With DFT (PBEsol), we obtain for Au3SO4F (space group P-43m) a density of electronic states g(E) within roughly 0.2 eV on either side of the Fermi level of 0.424 states/eV per atom. Calculations on MgHfPt4Ga2 (space group Amm2) with optPBE-vdW yield a density of electronic states g(E) within roughly 0.2 eV on either side of the Fermi level of 0.310 states/eV per atom. With OFR2, we obtain for ZrAl6 (space group Fm-3m) (remark: doubtful) a density of electronic states g(E) within roughly 0.2 eV on either side of the Fermi level of 0.470 states/eV per atom. With r²SCAN+D3(BJ), we obtain for Pt2ZnGe2 (space group P-3m1) a density of electronic states g(E) within roughly 0.2 eV on either side of the Fermi level of 0.387 states/eV per atom. With LDA (VWN), we obtain for SbSiSe (space group P4/nmm) a density of electronic states g(E) within roughly 0.2 eV on either side of the Fermi level of 0.577 states/eV per atom. Calculations on Ti (space group P6/mmm) (+3.6% shear strain between [11-20] and [1-100]) with HSE06 hybrid DFT yield a density of electronic states g(E) within roughly 0.2 eV on either side of the Fermi level of 0.467 states/eV per atom, a mean carrier speed at the Fermi energy of 2.281 10⁵ m/s, an elastic strain energy of 4.843 meV atom⁻¹ and a shearing stress of 2.587 GPa. Calculations on ordered SnS1.5Te0.5 (space group P3m1) (-1.5% strain applied along the [1-100] axis) with PBEsol+D3(BJ) yield a density of electronic states g(E) within roughly 0.2 eV on either side of the Fermi level of 0.266 states/eV per atom. Calculations on KLaAs (space group Imm2) (at 4 GPa) with r2SCAN meta-GGA yield a density of electronic states g(E) within roughly 0.2 eV on either side of the Fermi level of 0.486 states/eV per atom. With LAK, we obtain for CaCo2Ga2 (space group I4/mmm) (constrained to the CaCo2Si2 lattice) a density of electronic states g(E) within roughly 0.2 eV on either side of the Fermi level of 0.583 states/eV per atom. With r2SCAN meta-GGA, we obtain for Ta4Ga3Al (space group Pmm2) (+1.5% uniaxial strain along [001], other dimensions held) a density of electronic states g(E) within roughly 0.2 eV on either side of the Fermi level of 0.226 states/eV per atom, an elastic strain energy of 3.372 meV atom⁻¹ and a uniaxial stress (+ tensile, − compressive) of 4.250 GPa. Calculations on CeIrAl4Ga2 (space group P4/mmm) (at p = 6 GPa) with LAK yield a density of electronic states g(E) within roughly 0.2 eV on either side of the Fermi level of 0.568 states/eV per atom. Calculations on ordered Cs0.5Li0.5Ag2Bi (space group P3m1) with DFT (PBEsol) yield a density of electronic states g(E) within roughly 0.2 eV on either side of the Fermi level of 0.340 states/eV per atom. With PBEsol+D3, we obtain for BaAl4 (space group I4/mmm) a density of electronic states g(E) within roughly 0.2 eV on either side of the Fermi level of 0.267 states/eV per atom. With r2SCAN meta-GGA, we obtain for PdNiSi2 (space group P2_1/m) (at p = 6 GPa) a density of electronic states g(E) within roughly 0.2 eV on either side of the Fermi level of 0.290 states/eV per atom. With HSE06 hybrid DFT, we obtain for Hf3SSe2Te3 (space group P3m1) ((0001)-plane biaxial strain: +0.8%) a density of electronic states g(E) within roughly 0.2 eV on either side of the Fermi level of 0.109 states/eV per atom. Calculations on MgSc2TiO (space group P4/mmm) with r2SCAN meta-GGA yield a density of electronic states g(E) within roughly 0.2 eV on either side of the Fermi level of 0.709 states/eV per atom.